{"compound": "HfPt2Si2", "space_group": "I4/mmm, #139", "system": "(100) surface plane, 7.9 Å thick film", "method": "r²SCAN", "DOS within ~0.2 eV of EF [states/eV per atom]": 0.428}
{"compound": "BaPd2Ge", "space_group": "P63/mmc", "method": "BLYP", "DOS within ~0.2 eV of EF [states/eV per atom]": 0.617}
{"compound": "BaAuGa2", "space_group": "Cmcm, #63", "system": "(001) surface plane, 14.4 Å thick film", "method": "r²SCAN", "DOS within ~0.2 eV of EF [states/eV per atom]": 0.508}
{"compound": "AuGa", "space_group": "P63/mmc", "system": "(11-20) surface, 9.6 Å film", "method": "GGA-PBEsol", "DOS within ~0.2 eV of EF [states/eV per atom]": 0.416}
{"compound": "ScInAl", "system": "(11-20) thin film, around 14 angstroms thick, outermost aluminum swapped out for gallium", "method": "optB88-vdW", "DOS within ~0.2 eV of EF [states/eV per atom]": 0.526}
{"compound": "cerium sesquisulfide", "system": "(001) thin film, around 8 angstroms thick, outermost sulfur swapped out for tellurium", "method": "PBEsol+SOC", "DOS within ~0.2 eV of EF [states/eV per atom]": 2.971, "largest on-site spin moment [Bohr magnetons]": 0.820, "largest orbital moment magnitude on any atom [Bohr magnetons]": 0.745}
{"compound": "MgPtAgGa", "space_group": "F-43m", "system": "(110) surface, 6.7 Å film", "method": "HISS", "remark": "doubtful", "DOS within ~0.2 eV of EF [states/eV per atom]": 0.284}
{"compound": "La4RhPd", "space_group": "P4/mcc, #124", "system": "(101) surface plane, 9.5 Å thick film", "method": "GGA-PBEsol", "DOS within ~0.2 eV of EF [states/eV per atom]": 1.117}
{"compound": "NbVRu2", "space_group": "P4/mmm, #123", "system": "(110) surface plane, 4.1 Å thick film", "method": "HSE", "DOS within ~0.2 eV of EF [states/eV per atom]": 1.011}
{"compound": "Hf4Ru5Sn", "space_group": "P4/mmm, #123", "system": "(101) surface plane, 9.5 Å thick film", "method": "mTASK", "DOS within ~0.2 eV of EF [states/eV per atom]": 0.319}
{"compound": "Sr3ZnIn", "space_group": "Cmcm", "method": "vdW-DF", "DOS within ~0.2 eV of EF [states/eV per atom]": 0.617}
{"compound": "inverse Heusler Fe2NiGa", "system": "(110) surface plane, 4.0 Å thick film", "method": "r²SCAN", "remark": "doubtful", "DOS within ~0.2 eV of EF [states/eV per atom]": 0.699, "spin polarization near the Fermi level [%]": -51.55}
{"compound": "ScHfTi2Sb2", "space_group": "I4mm, #107", "system": "(100) surface plane, 9.9 Å thick film", "method": "GGA-PBEsol", "DOS within ~0.2 eV of EF [states/eV per atom]": 1.183}
{"compound": "FeCoPt", "space_group": "I4mm, #107", "system": "(110) surface plane, 7.6 Å thick film", "method": "GGA-PBEsol", "DOS within ~0.2 eV of EF [states/eV per atom]": 1.195, "spin polarization near the Fermi level [%]": -56.68, "largest on-site spin moment [Bohr magnetons]": 2.988}
{"compound": "YNi4GaAl2", "space_group": "R-3m, #166", "system": "(10-10) surface plane, 3.5 Å thick film", "method": "HSE", "DOS within ~0.2 eV of EF [states/eV per atom]": 0.504}
{"compound": "Ag4Cu", "system": "(001) film, about 9 Å thick ({111} on the underlying cubic axes), with Li for the outermost Ag", "method": "r²SCAN", "DOS within ~0.2 eV of EF [states/eV per atom]": 0.293}